{"compound": "AlGaIn2P4", "space_group": "Pm", "system": "-3% uniaxial strain along [010]", "method": "GFN1-xTB (tight binding)", "strain energy per atom [meV per atom]": 5.996, "uniaxial stress (+ tensile, − compressive) [GPa]": -2.735}
{"compound": "brownmillerite In2Sr2O5", "system": "+2% uniaxial strain along [001], other dimensions held", "method": "DFT-PBEsol", "strain energy per atom [meV per atom]": 3.192, "uniaxial stress (+ tensile, − compressive) [GPa]": 3.284}
{"compound": "In3Ga2P4Sb", "space_group": "Cm", "system": "+1.5% shear strain between [100] and [010]", "method": "DFT (LDA)", "strain energy per atom [meV per atom]": 0.497, "shear stress [GPa]": 0.438}
{"compound": "Al2Se3", "space_group": "Cc", "system": "+2% biaxial strain in the (001) plane, other dimensions held", "method": "r2SCAN+rVV10", "strain energy per atom [meV per atom]": 4.736, "direction-averaged in-plane stress σip (positive for tension) [GPa]": 1.429}
{"compound": "LaLuCu2O2Se2", "space_group": "P4mm", "system": "-1.6% uniaxial strain along [100]", "method": "DFT-PBEsol", "strain energy per atom [meV per atom]": 1.907, "uniaxial stress (+ tensile, − compressive) [GPa]": -2.325}
{"compound": "TaAs", "space_group": "I41md", "system": "+4.5% shear strain between [001] and [110]", "method": "DFT-r2SCAN", "strain energy per atom [meV per atom]": 9.873, "shear stress [GPa]": 4.196}
{"compound": "plattnerite (PbO2)", "system": "+2.4% biaxial strain in the (100) plane", "method": "DFT-PBEsol", "strain energy per atom [meV per atom]": 6.687, "direction-averaged in-plane stress σip (positive for tension) [GPa]": 3.326}
{"compound": "tetragonal scheelite VBiO4", "system": "+2% biaxial strain in the (001) plane, other dimensions held", "method": "MACE-MPA-0 (machine-learned potential)", "strain energy per atom [meV per atom]": 9.144, "direction-averaged in-plane stress σip (positive for tension) [GPa]": 5.274}